Calculated properties

Formula, Symmetry, System, Method, Result
InSbSe3, No. 160, "nanosheet, layer count 2", PBE+D3(BJ), mean distance to the closest neighbouring atom 2.766 Å; z_max − z_min of the atomic positions 15.85 Å; mean layer spacing 9.276 Å
CdV2Sc2Mg, No. 65, "(100) slab, 5.7 Å thick film", GGA-PBEsol, mean distance to the closest neighbouring atom 2.667 Å; slab thickness between the outermost nuclei 4.103 Å; minimum atomic pair distance r_min 2.353 Å
tistarite (Ti2O3), -, "(0001) slab, 4.6 Å thick film", GGA-PBEsol, mean distance to the closest neighbouring atom 1.865 Å; slab thickness between the outermost nuclei 2.734 Å; minimum atomic pair distance r_min 1.829 Å
NiCo2Fe, No. 123, "(110) slab, 6.9 Å thick film", GGA-PBEsol, mean distance to the closest neighbouring atom 2.389 Å; slab thickness between the outermost nuclei 5.390 Å; minimum atomic pair distance r_min 2.358 Å
RhRu, No. 166, "(11-20) slab, 8.1 Å thick film", GGA-PBE, mean distance to the closest neighbouring atom 2.571 Å; slab thickness between the outermost nuclei 6.593 Å; minimum atomic pair distance r_min 2.529 Å
Al3Sb2As, No. 156, "(11-20) slab, 8.6 Å thick film", GGA-PBE, mean distance to the closest neighbouring atom 2.574 Å; slab thickness between the outermost nuclei 7.257 Å; minimum atomic pair distance r_min 2.449 Å
TiSi2, -, "film with its surfaces parallel to the (001) planes, thickness of about 9 Å, with substitution of the outermost Ti by Ta", GGA-PBE, mean distance to the closest neighbouring atom 2.562 Å; z_max − z_min of the atomic positions 6.654 Å; distance from a substituted site to the nearest host atom in the film 2.542 Å
GeSiN2O, No. 4, "(001) slab, 9.7 Å thick film", GGA-PBE, mean distance to the closest neighbouring atom 1.709 Å; slab thickness between the outermost nuclei 8.004 Å; minimum atomic pair distance r_min 1.668 Å